Computed values

gaseous Mo(CH3O)3Cl by ωB97M-V//ωB97X-D3(BJ) (remark: the singlet is spin-contaminated, so the true gap may be twice this) → S–T gap (E_singlet − E_triplet) 37.6 kJ mol⁻¹
gaseous Pt(CH3CH2O)F5 by PBE0-D3(BJ)//ωB97X-D3(BJ) (remark: the singlet is spin-contaminated, so the true gap may be twice this; strong spin-orbit coupling is left out) → S–T gap (E_singlet − E_triplet) 4.3 kJ mol⁻¹
gaseous Ni(SiHCl2)(dmap), dmap: 1-dimethylamino-2-propoxide by r2SCAN-D4//ωB97X-D3(BJ) (remark: a ground state's spin is unsure) → S–T gap (E_singlet − E_triplet) -11.0 kJ mol⁻¹
gaseous Pt(OH)F5 by PBE0-D3(BJ)//ωB97X-D3(BJ) (remark: the singlet is spin-contaminated, so the true gap may be twice this; strong spin-orbit coupling is left out) → S–T gap (E_singlet − E_triplet) 11.3 kJ mol⁻¹
gaseous Mo(CH3)3Cl by PW6B95-D3(BJ)//ωB97X-D3(BJ) (remark: the singlet is spin-contaminated, so the true gap may be twice this) → S–T gap (E_singlet − E_triplet) 39.1 kJ mol⁻¹
gaseous Mo(GeH3O)(OH)Cl2 by PW6B95-D3(BJ)//ωB97X-D3(BJ) (remark: the singlet is spin-contaminated, so the true gap may be twice this) → S–T gap (E_singlet − E_triplet) 31.3 kJ mol⁻¹
gaseous Mo(HCOO)I3 by PBE0-D3(BJ)//ωB97X-D3(BJ) (remark: the singlet is spin-contaminated, so the true gap may be twice this) → S–T gap (E_singlet − E_triplet) 35.1 kJ mol⁻¹
gaseous Mo(CH3S)Cl3 by PBE0-D3(BJ)//ωB97X-D3(BJ) (remark: the singlet is spin-contaminated, so the true gap may be twice this) → S–T gap (E_singlet − E_triplet) 25.5 kJ mol⁻¹
gaseous Ni(acac)(CH3), acac: acetylacetonate by PBE0-D3(BJ)//ωB97X-D3(BJ) (remark: the singlet is spin-contaminated, so the true gap may be twice this) → S–T gap (E_singlet − E_triplet) 31.7 kJ mol⁻¹